r²SCAN gives an O atom (bonded to 1 In and 2 Ga; 2.84 Å from the defect) at an O vacancy holding one H (charge -1; as H on metal; the missing O was bonded to 3 In and 1 Ga; nearest metals Ga at 1.7 Å, In at 2.0 Å, In at 2.4 Å, In at 2.7 Å and In at 2.9 Å) in amorphous indium-gallium oxide (1:1 In:Ga) (remark: such values missed their lab check; a learned potential made the glass; the structure isn't a minimum in HSE06; it may ionize in a larger cell; metals trap two of the electrons, and in HSE06 such forms are almost never as stable as charge +1) a ¹⁷O quadrupole coupling constant (C_Q) of 4.24 MHz and a quadrupole asymmetry parameter η of 0.33. HSE06 on r2SCAN geometries predicts that an H atom (neighbours Ga at 1.54 Å (which has 3 O); nearest O at 2.71 and 2.78 Å) at an O vacancy holding one H (charge -1; as H on metal; the missing O was bonded to 2 Ga and 1 Zn; nearest metals Zn at 1.7 Å, Ga at 1.7 Å, Ga at 2.1 Å, Zn at 3.4 Å and Ga at 3.5 Å) in amorphous Ga-Zn oxide (Ga:Zn = 1:1) (remark: such values missed their lab check, which had only other elements; a learned potential made the glass; metals trap two of the electrons) has an electric quadrupole coupling constant C_Q of the ²H nucleus of 0.081 MHz and a quadrupole asymmetry parameter η of 0.08. r²SCAN gives germanium-site boron in hexagonal GeO2 (spin-polarized, total moment 2 μB at charge state +1 and 1 μB at charge state 0, not the lowest-energy structure but a metastable one at charge state 0) (remark: the same atoms are lower as another defect) a configuration-coordinate difference ΔQ between the q = +1 and q = 0 equilibrium geometries of 3.35 amu^½ Å and a largest shift in atomic position between the relaxed +1 and 0 charge states of 0.30 angstrom. non-spin-polarized r2SCAN+rVV10//rev-vdW-DF2 predicts that the reaction Al(CH3)2* + RuF5* → Al(CH3)2F* + RuF4* on RuAl(110) (remark: the same calculation in rev-vdW-DF2 missed its lab check; these minima needn't be the lowest) has an Ea (forward, from the last local minimum before the TS) of 0.285 eV and an activation energy for the back reaction from the local minimum just after the saddle point of 1.296 eV. r²SCAN gives the Cu_Ru-N_i pair in Ru (P63/mmc) (4.46 Å pair in a 96-site cell, 1 host atom common to both first shells, N–Ru coordination number 6) a relaxation volume difference ΔΩ_rel (pair minus sum of isolated defects) of -0.3 Å³, a maximum host-atom displacement of 0.14 angstrom, a net Bader charge of copper of 0.06 e, a closest Cu-Ru contact of 2.57 angstrom, a displacement of Cu from the ideal lattice site of 0.06 angstrom and a net Bader charge of nitrogen of -1.08 e. GGA-PBEsol gives the N adatom on the (110) surface of W (Im-3m) (unreconstructed vicinal (5 4 -1) surface, steps along [1-11], terrace width 11.6 Å, one N per 8.2 Å of step length, N at a step site, bound to 2 step-edge W) a height h above the ideal (unrelaxed) step edge of 1.02 angstrom, a lateral offset from the unrelaxed step edge toward the lower terrace of 0.58 angstrom and a closest N-W contact of 1.89 angstrom. HSE06 ΔSCF on r2SCAN geometries gives a Ga atom (neighbours O at 1.84, 1.89, 1.91, 1.94 and 2.12 Å; nearest metal Ga at 2.84 Å; 1.95 Å from the defect) at an O vacancy (charge +2; the missing O was bonded to 3 Ga; nearest metals Ga at 1.9 Å, Ga at 1.9 Å, Ga at 2.0 Å, Ga at 3.1 Å and Ga at 3.2 Å) in amorphous Ga2O3 (remark: not checked against measurements; a learned potential made the glass; without the cell's charged background, about 0.2 eV higher per unit of positive charge) a XPS chemical shift ΔEb of the Ga 2p level relative to its mean in the defect-free film of 0.38 eV. ωB97M-V/SMD//B3LYP-D4 gives the aqueous cleavage of the Si-N bond of Si(NHSiH3)(OH)2-NHSiH3 (a cluster model of silicon nitride) by the HO2⁻ anion with its O-O bond intact (3 extra explicit H2O, [etchant] = 1 M, associative pathway) (remark: this method missed its lab check) a Gibbs energy change ΔG for forming the prereaction complex from the separated reactants at 25 °C of -7.4 kJ mol⁻¹, a Gibbs energy of activation Δ‡G for TS1 measured from the isolated reactants (formation of the Si-O bond, 25 °C) of 29.3 kJ mol⁻¹, a relative free energy ΔG of the adduct IM1 at 25 °C (separated reactants taken as zero) of 11.6 kJ mol⁻¹, a ΔG‡(TS2, H transfer) measured from the separated reactants at 25 °C of 53.1 kJ mol⁻¹, a Gibbs free energy of the second intermediate (adduct) relative to the separated reactants at 25 °C of 25.1 kJ mol⁻¹ and a Gibbs free energy of TS3 (Si-N bond cleavage) relative to the separated reactants at 25 °C of 26.8 kJ mol⁻¹.